First-principles data

| Formula | Symmetry | System | Functional | Remark | log₁₀(N_vac/N_host) for a trapped Ar fraction of 0.5 at T = 100 °C | log₁₀(N_vac/N_host) for a trapped Ar fraction of 0.5 at T = 400 °C | log₁₀(N_vac/N_host) for a trapped Ar fraction of 0.5 at T = 800 °C |
|---|---|---|---|---|---|---|---|
| AlIr | Pm-3m, no. 221 | Ar trapped at a vacancy of Al | r²SCAN | not checked against measurements; the real crystal is probably full of vacancies, unlike this ideal one; the small cell strains the interstitial, raising its energy | -101.0 | -55.7 | -34.8 |
| TiSi (titanium monosilicide) | Pnma, no. 62 | Ar trapped at a vacancy of Ti | PBEsol on rescaled r2SCAN geometries | not checked against measurements; the small cell strains the interstitial, raising its energy | -60.5 | -33.8 | -21.5 |
| Ti2N (dititanium nitride) | P42/mnm, no. 136 | Ar trapped at a vacancy of N | RPBE on rescaled r2SCAN geometries | not checked against measurements | -13.5 | -7.3 | -4.4 |